Simulation summary

When MnIr3 (P63/mmc) is calculated with WC (remark: not the ground state), the magnetization M is 0.44 μB/atom. When the Cr$_{2}$As(100) surface (P4/nmm, no. 129) (t$_{film}$ = 5.2 Å) is calculated with DFT (LDA) (remark: doubtful), the magnetization M is 1.21 μB/atom. We ran HSEsol on the (100) surface of CrPd4Au4 (I4/mmm) (8.4 Å film) (remark: not the ground state) and found that its magnetization M is 0.44 μB/atom. When the Pt$_{2}$CoRh(11$\bar{2}$0) surface (R$\bar{3}$m, no. 166) (t$_{film}$ = 4.0 Å) is calculated with DFT-r2SCAN, the magnetization M is 1.22 μB/atom. We ran DFT-PBEsol on the hexagonal Laves phase Os$_{2}$Gd(10$\bar{1}$0) surface (t$_{film}$ = 9.1 Å) and found that its magnetization M is 2.31 μB/atom. When the NiPdFeMn(11$\bar{2}$0) surface (P3m1, no. 156) (t$_{film}$ = 3.8 Å) is calculated with DFT-HSE06, the magnetization M is 2.09 μB/atom. We ran DFT-r2SCAN on FeSeO$_{4}$ (Pmn2$_{1}$, no. 31) (remark: not the ground state) and found that its magnetization M is 0.67 μB/atom. We ran PBEsol+U on the FeNaO$_{6}$I(11$\bar{2}$0) surface (P312, no. 149) (t$_{film}$ = 5.0 Å) and found that its magnetization M is 0.44 μB/atom. We ran DFT-HSE06 on the (101) surface of Rb2OsCl4Br2 (I4/mmm) (11.6 Å film) and found that its magnetization M is 0.22 μB/atom. We ran MGGAC on Pt$_{5}$Cr (P4/mmm, no. 123) and found that its magnetization M is 0.55 μB/atom. When a slab cut parallel to the (101) plane of EuRu2As2 (ca. 8 Å thick, outermost arsenic exchanged for silicon) is calculated with DFT-r2SCAN, the magnetization M is 1.38 μB/atom. When VScAsPO$_{8}$ (Cm, no. 8) is calculated with DFT-r2SCAN, the magnetization M is 0.17 μB/atom. We ran DFT-PBEsol on the Cr$_{2}$FeS$_{4}$(010) surface (C2/m, no. 12) (t$_{film}$ = 7.8 Å) (remark: doubtful) and found that its magnetization M is 0.17 μB/atom. When the NiCo$_{3}$(111) surface (Pm$\bar{3}$m, no. 221) (t$_{film}$ = 4.0 Å) is calculated with DFT-r2SCAN (remark: doubtful), the magnetization M is 1.66 μB/atom. We ran r²SCAN+rVV10 on the CrNaRb$_{2}$F$_{6}$(110) surface (Fm$\bar{3}$m, no. 225) (t$_{film}$ = 8.9 Å) and found that its magnetization M is 0.30 μB/atom. We ran DFT-PBEsol on the Co$_{2}$CaAs$_{2}$(101) surface (I4/mmm, no. 139) (t$_{film}$ = 7.4 Å) and found that its magnetization M is 0.00 μB/atom. We ran DFT-r2SCAN on the (110) surface of Heusler NbCo2Al (Fm-3m) (6.3 Å film) and found that its magnetization M is 0.27 μB/atom. We ran DFT-r2SCAN on Ni$_{3}$Pt (I4/mmm, no. 139) and found that its magnetization M is 0.70 μB/atom. In experiments on Ni0.75Pt0.25 (alloy), the saturation moment per atom is 0.44 μB. When the V$_{2}$WO$_{6}$(001) surface (P4$_{2}$/mnm, no. 136) (t$_{film}$ = 17.2 Å) is calculated with DFT-r2SCAN (remark: doubtful: the cells may differ in a second way, such as a distortion that only some of them made, so their differences needn't come from the stated change), the magnetization M is 0.33 μB/atom. We ran PBEsol+SOC on the GdSi(010) surface (Pnma, no. 62) (t$_{film}$ = 5.8 Å) and found that its magnetization M is 3.64 μB/atom. We ran DFT-PBEsol on the NiCo$_{3}$Mn$_{4}$(110) surface (P4/mmm, no. 123) (t$_{film}$ = 4.0 Å) and found that its magnetization M is 1.98 μB/atom. When the ZnMn$_{2}$C(11$\bar{2}$0) surface (R3m, no. 160) (t$_{film}$ = 5.6 Å) is calculated with DFT-PBEsol, the magnetization M is 0.98 μB/atom. We ran SOGGA on the GaFeMn$_{2}$(110) surface (Fm$\bar{3}$m, no. 225) (t$_{film}$ = 6.1 Å) and found that its magnetization M is 2.02 μB/atom. When the FeLuO$_{3}$ orthoferrite(100) surface (t$_{film}$ = 8.3 Å) is calculated with r²SCAN+rVV10, the magnetization M is 1.00 μB/atom.